Simulation summary

When orthorhombic Al$_{4}$CoLa (Pmma) (r2SCAN-relaxed structure, b < c < a) is calculated with LAK, the product ρλ of resistivity and mean free path (constant mean free path, along a) is 68.3 ×10⁻¹⁶ Ω m², the product ρλ of resistivity and mean free path (constant mean free path, along b) is 91.1 ×10⁻¹⁶ Ω m², the product ρλ of resistivity and mean free path (constant mean free path, along c) is 62.4 ×10⁻¹⁶ Ω m² and the product ρλ of resistivity and mean free path (constant mean free path, from the conductivity's mean over directions) is 72.0 ×10⁻¹⁶ Ω m².
When YIr2Si2 (I4/mmm) is calculated with DFT-r2SCAN (remark: not checked against measurements), the product ρλ of resistivity and mean free path (constant mean free path, along a) is 21.1 ×10⁻¹⁶ Ω m², the product ρλ of resistivity and mean free path (constant mean free path, along c) is 12.0 ×10⁻¹⁶ Ω m² and the product ρλ of resistivity and mean free path (constant mean free path, averaged over directions) is 16.9 ×10⁻¹⁶ Ω m².
When L12 MgAg3 (Pm-3m) (r2SCAN structure) is calculated with DFT-r2SCAN, the product ρλ of resistivity and mean free path (constant mean free path) is 8.59 ×10⁻¹⁶ Ω m².
We ran DFT-r2SCAN on cubic NiSc$_{2}$ (Fd-3m) (r2SCAN-relaxed structure) and found that its product ρλ of resistivity and mean free path (constant mean free path) is 37.2 ×10⁻¹⁶ Ω m².
When orthorhombic Pd$_{2}$Ca$_{2}$Ge (Fdd2) (r2SCAN cell and atomic positions, with b > a > c) is calculated with r²SCAN+SOC, the product ρλ of resistivity and mean free path (constant mean free path, along a) is 49.3 ×10⁻¹⁶ Ω m², the product ρλ of resistivity and mean free path (constant mean free path, along b) is 38.6 ×10⁻¹⁶ Ω m², the product ρλ of resistivity and mean free path (constant mean free path, along c) is 138 ×10⁻¹⁶ Ω m² and the product ρλ of resistivity and mean free path (constant mean free path, from the conductivity's mean over directions) is 56.1 ×10⁻¹⁶ Ω m².
We ran DFT-PBEsol on hcp calcium (r2SCAN-relaxed structure) and found that its product ρλ of resistivity and mean free path (constant mean free path, along a) is 24.0 ×10⁻¹⁶ Ω m², its product ρλ of resistivity and mean free path (constant mean free path, along c) is 15.1 ×10⁻¹⁶ Ω m² and its product ρλ of resistivity and mean free path (constant mean free path, from the conductivity's mean over directions) is 20.1 ×10⁻¹⁶ Ω m².
We ran DFT-r2SCAN on cubic AlPt$_{3}$ (r2SCAN-relaxed structure) (remark: the lattice has imaginary phonons at 295 K in one or more functionals) and found that its product ρλ of resistivity and mean free path (constant mean free path) is 9.86 ×10⁻¹⁶ Ω m².
We ran DFT-PBEsol on β′-AgZn (Pm-3m) (r2SCAN structure) and found that its product ρλ of resistivity and mean free path (constant mean free path) is 8.12 ×10⁻¹⁶ Ω m².
When orthorhombic GaNiY (Pnma) (crystal structure from r2SCAN, cell edges b, a, c in order of increasing length) is calculated with DFT-r2SCAN, the product ρλ of resistivity and mean free path (constant mean free path, along a) is 14.8 ×10⁻¹⁶ Ω m², the product ρλ of resistivity and mean free path (constant mean free path, along b) is 12.9 ×10⁻¹⁶ Ω m², the product ρλ of resistivity and mean free path (constant mean free path, along c) is 22.9 ×10⁻¹⁶ Ω m² and the product ρλ of resistivity and mean free path (constant mean free path, from the conductivity's mean over directions) is 15.9 ×10⁻¹⁶ Ω m².
We ran DFT-HSE06 on monoclinic Ni$_{3}$Te$_{2}$ (P2$_{1}$/m) (crystal structure from r2SCAN, cell edges b, a, c in order of increasing length) and found that its product ρλ of resistivity and mean free path (constant mean free path, from the conductivity's mean over directions) is 16.8 ×10⁻¹⁶ Ω m².
We ran DFT-r2SCAN on FeB-type titanium monoboride (r2SCAN-relaxed structure, b < c < a) and found that its product ρλ of resistivity and mean free path (constant mean free path, along a) is 18.2 ×10⁻¹⁶ Ω m², its product ρλ of resistivity and mean free path (constant mean free path, along b) is 6.01 ×10⁻¹⁶ Ω m², its product ρλ of resistivity and mean free path (constant mean free path, along c) is 15.6 ×10⁻¹⁶ Ω m² and its product ρλ of resistivity and mean free path (constant mean free path, from the conductivity's mean over directions) is 10.5 ×10⁻¹⁶ Ω m².
When tetragonal Au$_{2}$Lu (I4/mmm) (r2SCAN-relaxed structure) is calculated with r²SCAN+SOC, the product ρλ of resistivity and mean free path (constant mean free path, along a) is 16.3 ×10⁻¹⁶ Ω m², the product ρλ of resistivity and mean free path (constant mean free path, along c) is 15.0 ×10⁻¹⁶ Ω m² and the product ρλ of resistivity and mean free path (constant mean free path, from the conductivity's mean over directions) is 15.8 ×10⁻¹⁶ Ω m².
We ran r²SCAN+SOC on CuSe2 (Pnnm) (r2SCAN structure, axes c < a < b) and found that its product ρλ of resistivity and mean free path (constant mean free path, along a) is 11.6 ×10⁻¹⁶ Ω m², its product ρλ of resistivity and mean free path (constant mean free path, along b) is 16.1 ×10⁻¹⁶ Ω m², its product ρλ of resistivity and mean free path (constant mean free path, along c) is 14.5 ×10⁻¹⁶ Ω m² and its product ρλ of resistivity and mean free path (constant mean free path, from the conductivity's mean over directions) is 13.8 ×10⁻¹⁶ Ω m².
We ran r²SCAN+SOC on cubic Ir$_{4}$Ca$_{3}$Si$_{4}$ (I-43m) (r2SCAN-relaxed structure) and found that its product ρλ of resistivity and mean free path (constant mean free path) is 35.5 ×10⁻¹⁶ Ω m².
We ran LAK on MgCo6Ge6 (P6/mmm) (r2SCAN structure) and found that its product ρλ of resistivity and mean free path (constant mean free path, along a) is 56.1 ×10⁻¹⁶ Ω m², its product ρλ of resistivity and mean free path (constant mean free path, along c) is 6.72 ×10⁻¹⁶ Ω m² and its product ρλ of resistivity and mean free path (constant mean free path, from the conductivity's mean over directions) is 16.3 ×10⁻¹⁶ Ω m².
When tetragonal Ni$_{2}$HfSi$_{2}$ (I4/mmm) (r2SCAN-relaxed structure) is calculated with r²SCAN+SOC, the product ρλ of resistivity and mean free path (constant mean free path, along a) is 11.9 ×10⁻¹⁶ Ω m², the product ρλ of resistivity and mean free path (constant mean free path, along c) is 7.23 ×10⁻¹⁶ Ω m² and the product ρλ of resistivity and mean free path (constant mean free path, from the conductivity's mean over directions) is 9.79 ×10⁻¹⁶ Ω m².